TiVSn₂S₈ (P2/m), two-dimensional structure, 2 ML by r²SCAN+D3(BJ) -> net magnetization 0.08 Bohr magnetons per atom
Magnéli phase Ti₈O₁₅, N_O (site 14 of 15), site fraction 1/30 by BLYP (remark: doubtful: it includes the strain energy of another functional's geometry) -> substitution energy 3.19 eV